Computed values

We ran r2SCAN on HSE06 geometries on a C_Al-O_i pair in alpha-alumina (R-3c, No. 167) (charge 0, spin 1/2, about C1 symmetry, nucleus: Al with 6 O at 1.81 to 2.08 Å, 1.88 Å from the atom with the most spin) (remark: this charge is never the stable one; the isotropic part lacks core polarization) and found that its isotropic ²⁷Al hyperfine coupling a is -16.3 MHz and its axial ²⁷Al hyperfine coupling b (A∥ = a + 2b) is 0.95 MHz.